First-principles data

Calculations on the (010) surface of Sb4Te5Se [Cm] (4.2 Å film) with SevenNet-0 (machine-learned potential) yield a surface energy of 0.11 J/m².

With PBE, we obtain for the Cu3Au-type Cu3Pt(111) surface (slab thickness = 8.6 Å) a surface energy of 1.41 J/m².

With RPBE, we obtain for the TiSiC2(11-20) surface [No. 186] (slab thickness = 6.4 Å) (remark: doubtful: it includes the strain energy of another functional's geometry) a surface energy of 1.73 J/m².

Calculations on the (001) surface of VS [Pnma] (5.7 Å film) with PBEsol yield a surface energy of 1.16 J/m².

Calculations on the CoRh(11-20) surface [No. 187] (slab thickness = 6.5 Å) with PBE (remark: doubtful: it includes the strain energy of another functional's geometry) yield a surface energy of 2.57 J/m².

With PET-OMAD-S (machine-learned potential), we obtain for the TiSe(100) surface [No. 62] (slab thickness = 6.4 Å) a surface energy of 1.45 J/m².

Calculations on the Zn2Te3O8(001) surface [No. 15] (slab thickness = 11.5 Å) with PBE (remark: doubtful: it includes the strain energy of another functional's geometry) yield a surface energy of 0.32 J/m².

With PBEsol, we obtain for the AgMgN(010) surface [No. 62] (slab thickness = 5.4 Å) a surface energy of 1.27 J/m².

Calculations on the BiSeCl(010) surface [No. 62] (slab thickness = 6.2 Å) with MACE-MPA-0 (machine-learned potential) yield a surface energy of 0.40 J/m².

With r2SCAN, we obtain for the (10-11) surface of 3R-CaSi2 [R-3m] (16.1 Å film) (remark: doubtful: it includes the strain energy of another functional's geometry) a surface energy of 1.04 J/m².

With MACE-MPA-0 (machine-learned potential), we obtain for the MgPbSSe(11-20) surface [No. 160] (slab thickness = 4.0 Å) a surface energy of 0.18 J/m².

Calculations on the AlCo(11-20) surface [No. 166] (slab thickness = 9.4 Å) with MACE-MPA-0 (machine-learned potential) yield a surface energy of 1.85 J/m².